DFT results

At the DFT-r2SCAN level, S occupying a Ru site at the coincidence-site-lattice Σ7 (321)[-111] symmetric tilt boundary in CsCl-type RuAl (solute at the most compressed Ru site of the GB, 1 atom per 1.00 nm²) (remark: not checked against measurements; the solute relaxes over 1 Å off that site) shows a bulk-to-segregation-site energy difference for the solute, substitutional in bulk RuAl as reference (negative = exothermic segregation) of -1.29 eV.